{"compound": "ScAl2InO6", "space_group": "R3, rhombohedral", "method": "r²SCAN", "remark": "doubtful: it includes the strain energy of another functional's geometry", "energy of mixing from ScAl3O6 and ScIn3O6 in the R3 structure [meV/atom]": 53.58}